First-principles data

| Compound | Space group | Theory | B0 [GPa] |
|---|---|---|---|
| cubic In2Ge2O7 (indium germanate) | Fd-3m, #227 | DFT-r2SCAN | 229 |